* c-indium oxide, Mg substituting for In next to a vacant In site (MgIn–VIn), net charge -1, electron spin 1/2, host In sites with 6 bonds to O averaging 2.18 Å and 6 averaging 2.19 Å, symmetry close to C1: DD-PBE0 on HSE06 geometries total spin population on the In atoms 0.00 electrons, total spin population on the Mg atoms 0.00 electrons, total spin population on the O atoms 1.00 electrons
* zinc-blende indium phosphide (#216), P interstitial (Pᵢ), q = +2, S = 1/2, approximately C_3v symmetry: DD-PBE0 on HSE06 geometries (remark: this charge is never the stable one) total spin population on the In atoms 0.15 electrons, total spin population on the P atoms 0.85 electrons